Computed values

HSE06 predicts that monoclinic SnZnCu₂Se₂S₂ in C2 has a calculated least direct gap of 0.88 eV and a calculated band gap with spin-orbit coupling of 0.85 eV.
HSE06 gives Cu2ZnGeTe2S2 in C2 a calculated least direct gap of 1.03 eV and a calculated band gap with spin-orbit coupling of 0.92 eV.
HSE06 predicts that BaBi2S4 in P-6 has a calculated least direct gap of 1.86 eV and a calculated band gap with spin-orbit coupling of 1.29 eV.
HSE06 gives monoclinic Ba₂GeP₂ in P2₁/c a calculated least direct gap of 1.18 eV and a calculated band gap with spin-orbit coupling of 0.94 eV.